Computed values

| crystal | method | surface energy σ [J/m²] |
|---|---|---|
| CsCl-type FeCo (100) surface | r2SCAN+rVV10 | 3.3 |